Calculated properties

formula  system  theory  remark  core-level In 3d binding-energy shift (relative to its element's mean in the defect-free film) [eV]
amorphous InGaZnO4 of low density (4.75 g/cm³)  In atom (with a share of the trapped electrons; neighbours O at 2.11 and 2.21 Å; nearest metal Zn at 2.66 Å; 2.28 Å from the defect) at an O vacancy holding one H (charge -1; as H on metal; the missing O was bonded to 2 In and 1 Zn; nearest metals Zn at 1.8 Å, In at 2.3 Å, In at 2.3 Å, Ga at 3.2 Å and Ga at 3.7 Å)  HSE06 ΔSCF on r2SCAN geometries  not checked against measurements; a learned potential made the glass; metals trap two of the electrons, and in HSE06 such forms are almost never as stable as charge +1; without the cell's charged background, about 0.2 eV higher per unit of positive charge  -0.10